Computed values

With GGA-PBE, we obtain for tin substituting for vanadium in SbVSe4 (P-6m2, No. 187) (under +2% of biaxial strain in the (0001) plane (on the ordered crystal's own axes), 1 in 4) (remark: doubtful) a net spin magnetization integrated over the cell of 3.533 Bohr magnetons.